First-principles data

When an ultrathin sheet of Se2Ti (2L, θ = 0°, Se aligned over a deeper Se atom) is calculated with DFT-PBE, the density of states within about 0.2 eV of the Fermi level is 0.287 states/eV per atom.
When orthorhombic AgAuCo2Fe4 (Pmmm) (1/1 superlattice) is calculated with DFT-PBE, the volume is 13.3 Å³ per atom.
When a sheet of Bi2Te3 is calculated with HSEsol, the electron affinity is 4.36 eV.
When a sheet of Sb2Se2Te (two layers, turned 180°, Se over Sb) is calculated with PBE+D3(BJ), the lattice constant a is 4.087 Å, the mean distance to the nearest neighbour is 2.907 Å, the height between the outermost atoms is 16.71 Å and the spacing of the two layers' centres is 9.734 Å.
When an ultrathin sheet of MoTe2 is calculated with LDA+SOC (remark: doubtful: it includes the strain energy of another functional's geometry), the energy of formation is -0.21 eV per atom.
When tetragonal Bi2LiNaTe4 (I-4m2) (1/1 superlattice) is calculated with RPBE+D3 (remark: doubtful: it includes the strain energy of another functional's geometry), the energy of formation is -0.52 eV per atom.
When an ultrathin sheet of NbSe2 (bilayer, parallel stacking, Se over Se) is calculated with DFT (LDA), the density of states within about 0.2 eV of the Fermi level is 0.880 states/eV per atom.
When GeSnO4 (P21/m) is calculated with HSE03, the calculated band gap is 2.89 eV.
We ran DFT-PBE on rhombohedral Cl2I2KLi2Na (R3m) (1/1 superlattice) and found that its volume is 27.7 Å³ per atom.
When hexagonal CHf2N (P-6m2) is calculated with DFT-PBEsol, the volume is 11.9 Å³ per atom.
When a sheet of MoSeTe is calculated with rev-vdW-DF2 (remark: doubtful), the electron affinity is 4.46 eV.
When monoclinic Al3As2Ga3P4 (Cm) (1/1 superlattice) is calculated with MACE-MPA-0 (machine-learned potential), the volume is 21.8 Å³ per atom.
We ran DFT-PBE on trigonal MoS2Se2Ti2W (P3m1) (2/2 superlattice) and found that its density of states within about 0.4 eV of the Fermi level is 0.736 states/eV per atom.
When tetragonal MgO4Sc2 (I4/mmm) is calculated with DFT-PBEsol, the energy of formation is -2.96 eV per atom.
We ran DFT-PBE on Cd2MnNiS4 (P3m1) (1 + 1 superlattice) and found that its volume is 22.4 Å³ per atom.
We ran DFT-PBEsol on tetragonal Cu2S2Se2SnZn (P-4) (2/2 superlattice) and found that its volume is 21.0 Å³ per atom.